Compound  Symmetry  Functional  Result  experimental value
zircon-type ScAsO$_4$  -  DFT-PBE  density ρ 4.273 g/cm3; nearest-neighbor distance averaged over all atoms 1.785 Å; lattice parameter along the a axis 6.809 Å; lattice parameter c 6.164 Å; mean bond length at the As site for 4-fold coordination 1.707 Å  a = 6.72, c = 6.112 Å (zircon type)
ordered YSc$_{0.5}$In$_{1.5}$N$_3$  #6  DFT-PBE  density ρ 5.777 g/cm3; nearest-neighbor distance averaged over all atoms 2.187 Å; lattice parameter along the a axis 6.667 Å; b lattice parameter 4.849 Å; lattice parameter c 6.672 Å; β angle of the conventional unit cell 119.8 degrees  -
copper iridium osmium oxide (Cu$_2$IrOsO$_6$)  #148  DFT-PBE  density ρ 9.409 g/cm3; nearest-neighbor distance averaged over all atoms 1.934 Å; lattice parameter along the a axis 5.192 Å; lattice parameter c 13.73 Å; mean bond length at the Os site for 6-fold coordination 1.974 Å; mean bond length at the Ir site for 6-fold coordination 2.036 Å  -
ordered Al$_{2.5}$Ga$_{0.5}$N$_2$P  #157  DFT-PBEsol  density ρ 3.324 g/cm3; nearest-neighbor distance averaged over all atoms 1.972 Å; lattice parameter along the a axis 5.837 Å; lattice parameter c 5.463 Å; mean bond length at the P site for 4-fold coordination 2.278 Å  -
ordered In$_{0.75}$Al$_{0.25}$N  #8  DFT (LDA)  density ρ 6.433 g/cm3; nearest-neighbor distance averaged over all atoms 2.006 Å; lattice parameter along the a axis 12.49 Å; b lattice parameter 3.391 Å; lattice parameter c 5.892 Å; β angle of the conventional unit cell 117.8 degrees  -
Cs$_2$PbSnBr$_3$Cl$_3$  #65  DFT-PBEsol  density ρ 4.221 g/cm3; nearest-neighbor distance averaged over all atoms 3.046 Å; lattice parameter along the a axis 11.09 Å; b lattice parameter 11.66 Å; lattice parameter c 5.709 Å; mean bond length at the Br site for 2-fold coordination 2.895 Å  -
sodium copper palladium fluoride (Na$_4$CuPdF$_8$)  #2  DFT-r2SCAN  density ρ 3.920 g/cm3; nearest-neighbor distance averaged over all atoms 2.031 Å; lattice parameter along the a axis 3.289 Å; b lattice parameter 5.743 Å; lattice parameter c 9.311 Å; mean bond length at the Cu site for 4-fold coordination 1.915 Å  -
Ge$_2$Si$_2$N$_4$SO  #8  DFT-PBE  density ρ 3.748 g/cm3; nearest-neighbor distance averaged over all atoms 1.784 Å; lattice parameter along the a axis 5.625 Å; b lattice parameter 9.610 Å; lattice parameter c 5.008 Å; β angle of the conventional unit cell 91.06 degrees  -
Sc4MgZnS8  F-43m  DFT-PBEsol  density ρ 3.024 g/cm3; nearest-neighbor distance averaged over all atoms 2.430 Å; lattice parameter along the a axis 10.49 Å; mean bond length at the Zn site for 4-fold coordination 2.353 Å; mean bond length at the Mg site for 4-fold coordination 2.416 Å  -
Ti-In-Ga-Sn compound Ti$_{12}$In$_2$GaSn  #187  DFT-PBEsol  density ρ 6.057 g/cm3; nearest-neighbor distance averaged over all atoms 2.850 Å; lattice parameter along the a axis 5.786 Å; lattice parameter c 9.384 Å; mean bond length at the Ga site for 12-fold coordination 2.866 Å; mean bond length at the Sn site for 12-fold coordination 2.901 Å  -
ordered Hf$_{0.5}$Zr$_{0.5}$Mo$_2$  #216  DFT-PBE  density ρ 9.917 g/cm3; nearest-neighbor distance averaged over all atoms 2.839 Å; lattice parameter along the a axis 7.593 Å; mean bond length at the Mo site for 6-fold coordination 2.684 Å  -
Au$_6$AsPS$_6$  #146  DFT-PBEsol  density ρ 8.559 g/cm3; nearest-neighbor distance averaged over all atoms 2.272 Å; lattice parameter along the a axis 10.53 Å; lattice parameter c 8.970 Å; mean bond length at the As site for 3-fold coordination 2.338 Å; mean bond length at the P site for 3-fold coordination 2.191 Å  -
ordered Al$_{0.375}$In$_{0.625}$P$_{0.25}$As$_{0.25}$Sb$_{0.5}$  #8  DFT-PBEsol  density ρ 4.966 g/cm3; nearest-neighbor distance averaged over all atoms 2.554 Å; lattice parameter along the a axis 14.20 Å; b lattice parameter 8.541 Å; lattice parameter c 10.28 Å; β angle of the conventional unit cell 133.5 degrees  -
ordered Sc$_{0.5}$Ga$_{0.375}$Al$_{0.125}$N  #8  DFT-PBEsol  density ρ 5.384 g/cm3; nearest-neighbor distance averaged over all atoms 2.145 Å; lattice parameter along the a axis 19.94 Å; b lattice parameter 3.077 Å; lattice parameter c 5.329 Å; β angle of the conventional unit cell 95.11 degrees  -
ordered Si$_{0.5}$Ge$_{0.5}$O$_2$  #1  DFT-PBEsol  density ρ 2.529 g/cm3; lattice parameter along the a axis 4.992 Å; b lattice parameter 7.177 Å; mean bond length at the Si site for 4-fold coordination 1.631 Å  -
K-Pb compound KPb  #123  DFT-PBEsol  density ρ 6.061 g/cm3; nearest-neighbor distance averaged over all atoms 3.434 Å; mean bond length at the K site for 12-fold coordination 3.646 Å; mean bond length at the Pb site for 12-fold coordination 3.646 Å  -
Hf$_5$N$_5$SO  #8  DFT-r2SCAN  density ρ 10.83 g/cm3; nearest-neighbor distance averaged over all atoms 2.193 Å; lattice parameter along the a axis 10.51 Å; b lattice parameter 3.051 Å; lattice parameter c 10.21 Å; β angle of the conventional unit cell 108.9 degrees  -
WHfO4  P-421m  DFT-PBE  density ρ 9.707 g/cm3; nearest-neighbor distance averaged over all atoms 2.007 Å; lattice parameter along the a axis 4.929 Å; lattice parameter c 6.003 Å; mean bond length at the Hf site for 6-fold coordination 2.143 Å  -
AgTe2Se  I4/mmm  DFT-PBE  density ρ 6.953 g/cm3; nearest-neighbor distance averaged over all atoms 2.918 Å; lattice parameter along the a axis 5.837 Å; lattice parameter c 6.197 Å; mean bond length at the Te site for 6-fold coordination 2.978 Å; mean bond length at the Se site for 6-fold coordination 2.978 Å  -
BaSnHfZrO$_6$  #42  DFT-PBEsol  density ρ 7.180 g/cm3; nearest-neighbor distance averaged over all atoms 2.152 Å; lattice parameter along the a axis 8.296 Å; b lattice parameter 16.58 Å; lattice parameter c 8.362 Å; mean bond length at the Zr site for 6-fold coordination 2.102 Å  -
YScIn$_2$Al$_8$N$_{12}$  #8  DFT-PBE  density ρ 4.245 g/cm3; nearest-neighbor distance averaged over all atoms 1.948 Å; lattice parameter along the a axis 11.79 Å; b lattice parameter 9.931 Å; lattice parameter c 5.696 Å; β angle of the conventional unit cell 118.8 degrees  -
Pd-Pt-Sn compound PdPtSn$_8$  #21  DFT-r2SCAN  density ρ 8.616 g/cm3; nearest-neighbor distance averaged over all atoms 2.798 Å; lattice parameter along the a axis 6.473 Å; b lattice parameter 11.60 Å; lattice parameter c 6.423 Å; mean bond length at the Pt site for 8-fold coordination 2.810 Å  -
Al3GaPN3  P63mc  DFT-PBE  density ρ 3.556 g/cm3; nearest-neighbor distance averaged over all atoms 1.984 Å; lattice parameter along the a axis 6.714 Å; lattice parameter c 5.350 Å; mean bond length at the N site for 4-fold coordination 1.966 Å; mean bond length at the P site for 4-fold coordination 2.289 Å  -
HfThSi$_2$O$_8$  #119  DFT-r2SCAN  density ρ 6.792 g/cm3; nearest-neighbor distance averaged over all atoms 1.737 Å; lattice parameter along the a axis 6.889 Å; lattice parameter c 6.127 Å; mean bond length at the Th site for 8-fold coordination 2.371 Å; mean bond length at the Hf site for 8-fold coordination 2.242 Å  -